DFT results

[r2SCAN] ZnSiAs1.5P0.5 in I-42d, statistically disordered mixed crystal: formation energy = -0.3 eV/atom
[r2SCAN+U+rVV10] CrCl2F in Immm: formation energy = -1.9 eV/atom
[r2SCAN] Nb2.25Ti0.75B4 in Immm, random alloy: formation energy = -0.9 eV/atom
[r2SCAN] Ta1.25Nb3.75Si3 in I4/mcm, statistically disordered mixed crystal: formation energy = -0.7 eV/atom